Compound & Space group & measured & Method & Calculated energy band gap [eV] \\
\hline
Cu$_{2}$P$_{8}$Zn & P2$_{1}$/c, No. 14 & - & DFT-r2SCAN & 0.77 \\
AgB$_{2}$CuSe$_{4}$ & P222$_{1}$, No. 17 & - & DFT-HSE06 & 2.44 \\
CeHf$_{7}$O$_{16}$ & P$\bar{1}$, No. 2 & - & DFT-HSE06 & 4.00 \\
Cs3Ga2Sb3 & P-62m & - & r2SCAN+rVV10 & 0.65 \\
OsRuS$_{2}$Te$_{2}$ & Pc, No. 7 & - & DFT-HSE06 & 0.71 \\
Al$_{2}$Ca$_{3}$Ge$_{3}$O$_{12}$ garnet & - & optical gap = 6.0 eV (garnet, approximate, absorption edge near 210 nm, diffuse reflectance) & G0W0 with spin-orbit coupling & 6.82 \\
(B3P4H16)(BF4) & P1 & - & DFT-HSE06 & 6.82 \\
MgBe3Te4 & Pmn21 & - & G0W0 with spin-orbit coupling & 3.38 \\